Simulation summary

Crystal & Case & Functional & Remark & Result \\
\hline
Cu interstitial in a-Na2Si2O5 & charge +1, Fermi level at mid-gap, mean over cells' lowest sites & HSE06 on r²SCAN geometries & not checked against measurements; a learned potential made the glass & solution energy referenced to the isolated Cu atom -2.58 eV \\
an extra Al atom in densified amorphous SiO2 & charge 0, mean over cells' lowest sites & HSE06 on r²SCAN geometries & not checked against measurements; the glass is a bond-switching model & solution energy referenced to the isolated Al atom -1.46 eV \\
isolated Li atom dissolved in sp²-bonded a-BN & charge +1, Fermi level at mid-gap, mean over cells' lowest sites & r2SCAN & not checked against measurements; the glass is a bond-switching model; the glass settled further in some cells & solution energy referenced to bulk Li -1.66 eV; solution energy referenced to the isolated Li atom -3.24 eV \\
an extra Sn atom in hydrogenated amorphous silicon nitride (SiN:H) with 20% H & charge +4, Fermi level at mid-gap, mean over cells' lowest sites & r²SCAN+rVV10 on r²SCAN geometries & not checked against measurements; the glass is a bond-switching model; the guest binds to a flaw of the glass in some cells & solution energy referenced to bulk Sn 7.59 eV; solution energy referenced to the isolated Sn atom 4.20 eV \\